First-principles data

Crystal & Symmetry & Theory & Remark & Result \\
\hline
monoclinic CuV3O8 & No. 8 & PBEsol+U & signs depend on the cell's orientation & d31 -14.0 pC/N; d32 4.6 pC/N; d33 17.1 pC/N; d35 0.1 pC/N \\
monoclinic ZnMnGa4S8 & No. 5 & r2SCAN and HSE06 & signs depend on the cell's orientation & d34 -2.5 pC/N; d36 0.2 pC/N \\